First-principles data

| Crystal | Space group | System | Method | Remark | Result |
|---|---|---|---|---|---|
| Al1 Ge1 Ti1 | P-62m | - | rSCAN | - | ΔEf -0.4 eV atom⁻¹ |
| Ge1 O4 Si1 | Cmmm | (001)-plane biaxial strain: -3% | rigid-ion Morse (force field) | - | energy relative to the unstrained structure 26.54 meV/atom; average in-plane stress (tensile positive) -16.93 GPa |
| B6 Ga1 Mn2 | R-3m | at the lattice parameters of Al2GaB6 | PBEsol | - | near-Fermi-level density of states (DOS, window half-width ≈ 0.2 eV) 0.416 states/eV per atom; spin polarization near the Fermi level 63.26 %; maximum local spin moment 2.662 μ_B |
| Pt2Cd3 | P-3m1 | - | PET-OMat-S (machine-learned potential) | - | volume per atom 21 A^3/atom |
| Al2 As2 In1 P1 | Immm | at the lattice parameters of GaAl2PAs2 | r2SCAN | without LO-TO splitting | highest optical phonon frequency at Γ 323 cm^-1 |
| Al3 Cu1 Nb2 | R-3m | - | r2SCAN+D3(BJ)-ATM | - | calculated band-gap energy 0.0 eV |
| CoNiAl2 | Pmc21 | - | r2SCAN | - | calculated band-gap energy 0.0 eV |
| Be3ZnS2Se2 | R3m | - | DD-r2SCANH | - | calculated smallest valence-to-conduction band gap at the same k-point 4.456 eV |